## AuPSr$_2$ (#225)
WC results
orientationally averaged effective hole mass (harmonic average): 0.168 m_0

## Si$_5$Sn (#44)
DFT-r2SCAN results
orientationally averaged effective hole mass (harmonic average): 0.197 m_0

## CsPbRbS$_4$Th (#10)
MS0 results
orientationally averaged effective hole mass (harmonic average): 0.675 m_0
energy relative to the composition-weighted average of Rb$_2$ThPbS$_4$ and Cs$_2$ThPbS$_4$ in their P2/m forms: -5.825 meV per atom

## IrSiTa (#216)
WC results
orientationally averaged effective hole mass (harmonic average): 0.689 m_0

## F$_6$K$_2$PbSn (#6)
DFT-PBEsol results
remark: doubtful
orientationally averaged effective hole mass (harmonic average): 1.970 m_0

## BrCs$_2$F$_3$Sn (#107)
DFT-PBEsol results
orientationally averaged effective hole mass (harmonic average): 1.106 m_0

## BaO$_6$RaSnZr (#216)
DFT-PBEsol results
remark: doubtful
orientationally averaged effective hole mass (harmonic average): 1.219 m_0

## CsF$_3$Ge (#161)
DFT (LDA) results
orientationally averaged effective hole mass (harmonic average): 1.356 m_0

## MgMoO$_6$RaSr (#216)
MS0 results
remark: doubtful
orientationally averaged effective hole mass (harmonic average): 1.633 m_0

## Mg$_5$S$_3$Te$_2$ (#119)
DFT-PBEsol results
orientationally averaged effective hole mass (harmonic average): 0.714 m_0
G$_H$: 13.58 GPa
modulus of elasticity (Hill average): 37.13 GPa
elastic modulus C$_{11}$: 74.19 GPa
elastic modulus C$_{12}$: 32.89 GPa

## Hg$_2$MgPb$_2$S$_5$ (#44)
DFT-PBEsol results
orientationally averaged effective hole mass (harmonic average): 0.880 m_0

## H$_6$LaNaRu (#216)
EV93 results
orientationally averaged effective hole mass (harmonic average): 3.247 m_0

## CdS$_3$SeZn$_3$ (#25)
WC results
orientationally averaged effective hole mass (harmonic average): 0.350 m_0
G$_H$: 24.71 GPa
modulus of elasticity (Hill average): 67.14 GPa
Poisson's ratio (Voigt–Reuss–Hill average): 0.358
longitudinal wave speed c$_L$ in a polycrystal: 4.864 km/s

## As$_4$GeSnZn$_2$ (#82)
HLE16 results
orientationally averaged effective hole mass (harmonic average): 0.121 m_0

## FrLi$_3$S$_2$ (#164)
r2SCAN+SOC results
orientationally averaged effective hole mass (harmonic average): 2.914 m_0

## Cs$_2$OSb$_2$Te$_3$ (#1)
DFT-PBEsol results
orientationally averaged effective hole mass (harmonic average): 0.808 m_0
G$_H$: 4.66 GPa
modulus of elasticity (Hill average): 12.35 GPa
Poisson's ratio (Voigt–Reuss–Hill average): 0.325
longitudinal wave speed c$_L$ in a polycrystal: 1.907 km/s

## AgAsNa$_2$Te$_4$ (#82)
DFT-r2SCAN results
remark: doubtful
orientationally averaged effective hole mass (harmonic average): 1.496 m_0

## Se$_4$SiTl$_2$Zn (#121)
DFT-PBEsol results
orientationally averaged effective hole mass (harmonic average): 0.504 m_0
G$_H$: 14.89 GPa
modulus of elasticity (Hill average): 38.85 GPa
elastic modulus C$_{11}$: 48.88 GPa
elastic modulus C$_{12}$: 22.16 GPa

## Ba2PbV6O18 (C222)
HISS results
remark: doubtful
orientationally averaged effective hole mass (harmonic average): 5.762 m_0

## Pb4SnS3TeSe (Imm2)
DFT-HSE06 results
orientationally averaged effective hole mass (harmonic average): 0.138 m_0

## MnSiO3 (Pmma)
TASK results
remark: not the ground state; doubtful
orientationally averaged effective hole mass (harmonic average): 3.150 m_0

## Se$_3$Te$_5$Zn$_8$ (#156)
DFT-r2SCAN results
orientationally averaged effective hole mass (harmonic average): 0.288 m_0

## Al$_4$As$_2$GaP$_3$ (#160)
MVS results
orientationally averaged effective hole mass (harmonic average): 0.359 m_0

## BiCa$_2$O$_6$Sc (#148)
DFT-r2SCAN results
orientationally averaged effective hole mass (harmonic average): 1.393 m_0
G$_H$: 70.18 GPa
modulus of elasticity (Hill average): 178.5 GPa
elastic modulus C$_{11}$: 266.8 GPa
elastic modulus C$_{12}$: 115.2 GPa

## MgZn3STe3 (Pmm2)
GLLB-SC results
remark: doubtful
orientationally averaged effective hole mass (harmonic average): 0.570 m_0

## Mg$_2$SeTe$_3$Zn$_2$ (#8)
DFT-PBEsol results
orientationally averaged effective hole mass (harmonic average): 0.293 m_0
G$_H$: 17.05 GPa
modulus of elasticity (Hill average): 45.40 GPa
Poisson's ratio (Voigt–Reuss–Hill average): 0.331
longitudinal wave speed c$_L$ in a polycrystal: 3.829 km/s

## Pb$_3$SnTe$_4$ (#166)
optB88-vdW results
remark: doubtful
orientationally averaged effective hole mass (harmonic average): 0.110 m_0

## Na$_2$PS$_4$Sc (#10)
DFT-r2SCAN results
orientationally averaged effective hole mass (harmonic average): 0.406 m_0

## Pb2CdSe2Te (P-3m1)
DFT (LDA) results
remark: doubtful: the gap is so narrow that the bands may be inverted
orientationally averaged effective hole mass (harmonic average): 0.660 m_0

## Ge$_2$O$_3$S (#4)
DFT-HSE06 results
remark: doubtful
orientationally averaged effective hole mass (harmonic average): 3.643 m_0

## S$_2$Se$_2$Te$_3$Y$_4$ (#5)
DFT-r2SCAN results
remark: doubtful
orientationally averaged effective hole mass (harmonic average): 0.710 m_0

## B$_3$CsS$_5$ (#1)
AM05 results
remark: doubtful
orientationally averaged effective hole mass (harmonic average): 1.972 m_0